Calculated properties

Ga4Ni4Ca3 [No. 217], geometry optimized at the r²SCAN level; r²SCAN + SOC + Boltzmann transport with a constant mean free path (remark: the same calculation in r2SCAN missed its lab check); initial slope dρ_H/dB of the ordinary Hall resistivity at 295 K (negative if electron-like): -3.33 ×10⁻¹⁰ m³/C
clean monoclinic HfO2(001) slab, surface Hf atom (bonded to 6 O, and to Cl of the adsorbate; 1.0 Å below the adsorbate-free surface's top heavy atom) beside reacted MoO2Cl2 (split into ClMoO2 (on Hf and O) and Cl (on Hf)), surface concentration Γ = 0.95 nm⁻²; HSE06 ΔSCF on r²SCAN+rVV10 geometries (remark: its lab check passed, but had no case like this; the surface is metastable, as it has a lower form; other products may be lower; less sure for a transition metal in a compound); hafnium 4f7/2 core-electron binding energy shift (ΔCEBE) from the same level in the substrate: -0.12 eV
methylated amorphous SiO2 (a model of SiOCH), with 2.8 Si-CH3 and 1.4 OH per nm², reaction [C4H12NSi]* + Ru(tmm)(CO)3 → [C4H12NSi]Ru(tmm)(CO)2* + CO (Ru(tmm)(CO)3 = tricarbonyl(trimethylenemethane)ruthenium) at a full inhibitor layer of bis(dimethylamino)dimethylsilane (bound by SiMe2(NMe2)2 + H* → SiC4H12N* + C2H7N; 0.7 per nm²), 1.45 nm² cell; optB88-vdW//r²SCAN+rVV10 (remark: not checked against measurements; an unconfirmed saddle; one patch of a glass that a learned potential made; the slab may have a lower form); apparent activation energy relative to the separated reactants: 1.18 eV; reaction barrier from the adsorbed state: 1.98 eV
RuO4 adsorbed on Ru(0001) with an O precoverage of 5.9 nm⁻², cell cross-section 1.02 nm^2; rev-vdW-DF2 (remark: a bond is so stretched that an adsorbate may be little more than its pieces; an adsorbed state may be short-lived; a ligand has nearly left the adsorbed molecule); net Bader charge of the adsorbate: -2.01 e; adsorption-induced work function shift Δφ: 0.05 eV; highest harmonic vibrational frequency of the adsorbate: 680 1/cm
a-InGaZnO4 at a low density of 5.53 g/cm³, O atom (bonded to 2 In and 1 Ga; to 2 In and 2 Ga without the defect; 2.57 Å from the defect) at an O vacancy holding one H (charge +1; as H on metal; the missing O was bonded to 1 In and 2 Ga; nearest metals Ga at 1.8 Å, Ga at 1.8 Å, In at 2.2 Å, Zn at 3.4 Å and In at 3.4 Å); DFT (r2SCAN) (remark: such values missed their lab check; a learned potential made the glass); nuclear quadrupole coupling constant C_Q of ¹⁷O: 5.29 MHz; quadrupolar asymmetry: 0.62
aqueous cleavage of the Si-O bond of Si(OH)3-OC2H5 (a cluster model of deposited SiO2) by HF2⁻, explicit solvation by 3 further H2O, 1 mol dm⁻³ etchant, by an associative mechanism; LC-ωPBE-D3(BJ)/SMD//B3LYP-D4 (remark: this method missed its lab check; in ωB97M-V/SMD it lies below a neighboring minimum, so is no barrier from that side); G(TS3, Si-O breaking) − ΣG(isolated reactants) at 25 °C: 29.4 kJ/mol
Nb [No. 229], free-standing 0.66 nm thick (100) film, 4 atomic layers thick, [001] transport direction, T = 300 K; DFT (r2SCAN) (remark: not checked against measurements; magnetic here, unlike the bulk, perhaps spuriously; functionals differ widely on its moments); Sharvin conductance per unit width: 8.93 G₀/nm; ballistic conductance per unit cross-sectional area: 1.04 ×10¹⁵ S/m²; ballistic conductance per unit area relative to bulk: 0.546; conductivity normalised by its bulk value at the same constant τ: 0.405; G↑/(G↑ + G↓) in the ballistic limit (↑ = majority spin): 58 %
gas-phase DEA reaction e⁻ + AgBr → Ag⁻ + Br; ωB97M-V//ωB97X-D3(BJ) (remark: not checked against measurements; includes a large, rough spin-orbit shift); reaction threshold energy from thermochemistry at 0 K: 1.78 eV
gas-phase reaction GaCl2(NEtMe) → GaCl2 + NEtMe; CCSD(T)//PBE0-D3(BJ) (remark: not checked against measurements); bond dissociation enthalpy, ΔH_298: 323.2 kJ/mol
gas-phase dissociative ionization e⁻ + BH(NHMe)2 → BH(NHMe) + NHMe⁺ (rearranged) + 2 e⁻; B2GP-PLYP-D3(BJ)//ωB97X-D3(BJ) (remark: not checked against measurements); reaction threshold energy from thermochemistry at 0 K: 11.14 eV
a-Al2O3 with an OH site density of 7.2 sites/nm², reaction [C2H3O2]* + Ru(EtCp)2 → EtCp* + [C2H3O2]Ru(EtCp)* (Ru(EtCp)2 = bis(ethylcyclopentadienyl)ruthenium) at a full inhibitor layer of acetic acid (bound by AcOH + OH* → C2H3O2* + H2O; 5.4 per nm²), less one molecule per cell,, 1.11 nm² supercell, gas pressure 10 Pa; transition-state theory on r²SCAN+rVV10 (remark: not checked against measurements; from a constrained structure, not a true saddle; one patch of a glass that a learned potential made; the final products' energy is unknown; the reference layer relaxed to a lower form; the slab has a lower form; with estimated vibrations); log10 of the site-normalised net rate (s⁻¹) at 150 °C, parallel reactions not considered: -44.3; log10 of the site-normalised net rate (s⁻¹) at 250 °C, parallel reactions not considered: -36.3; log10 of the site-normalised net rate (s⁻¹) at 350 °C, parallel reactions not considered: -30.8
Ge-Si oxidation reaction of GeH(SiH3)(OH)-SiH3 (a molecular model of SiGe) with aqueous peroxyacetic acid, microsolvated by 3 additional H2O, c(etchant) = 1 mol/L, oxidation in multiple steps; LC-ωPBE-D3(BJ)/SMD//B3LYP-D4 (remark: this method missed its lab check); Gibbs free energy of the reactant complex relative to the separated reactants at 25 °C: 17.9 kJ/mol; G_rel of the 1st TS (forming Si–O bond, 25 °C, zero at separated reactants): 75.4 kJ/mol; Gibbs free energy of the intermediate (bond intact) relative to the separated reactants at 25 °C: 64.8 kJ/mol; Gibbs energy of the second transition state relative to the separated reactants (Ge-O forms, Ge-Si breaks, O-O breaks and 2 H transfers, 25 °C): 94.9 kJ/mol; Gibbs free energy of the product complex relative to the separated reactants at 25 °C: -427.5 kJ/mol
neutral Cr atom interacting with a neutral Xe atom in vacuum, lowest electronic state located, positive if the negative end points away from Xe; scalar-relativistic r²SCAN; dipole at 2.2 Å internuclear separation: 3.40 D; dipole at 2.4 Å internuclear separation: 3.08 D; dipole at 2.6 Å internuclear separation: 2.66 D; dipole at 2.8 Å internuclear separation: 2.21 D; dipole at 3 Å internuclear separation: 1.77 D; dipole at 3.25 Å internuclear separation: 1.27 D
rock salt AlN with Zn on 8.33% of the cation sites and Ti on 8.33% of the cation sites, stress-free, one quasi-random Al40Zn4Ti4N48 cell; r²SCAN+rVV10 (remark: the same calculation in HSE06 missed its lab check); theoretical energy gap (counting any defect levels): 1.6 eV
first intermediate in the aqueous cleavage of the Si-O bond of SiF3-OB(OH)2 (a cluster model of borosilicate glass) by acid hydrolysis with H3O⁺, 3 further explicit waters, etchant at 1 mol/L, associative path; at this point: adduct; ωB97M-V/SMD//B3LYP-D4; Si–O(leaving group) Wiberg bond index: 0.67; q_IAO(central Si): 2.06 e; IAO partial charge of the leaving oxygen atom: -0.88 e
Ti at the Σ5 [001] symmetric tilt grain boundary with (310) boundary plane in fcc Al, sitting substitutionally on Al positions, solute excess counted as 0.99 solute atoms per nm²; r²SCAN + Landauer transport (remark: this method missed its lab check on pure metals' clean boundaries; the solute hardly binds there; the solute's site lies off the boundary plane; may not be converged); impurity-induced excess boundary resistance (resistance × area): 0.122 fΩ m²; ASR (area-specific resistance): 0.468 fΩ m²; mean reflection coefficient for electrons: 40.2 %; ballistic Landauer conductance per unit area: 0.8588 ×10¹⁵ S/m²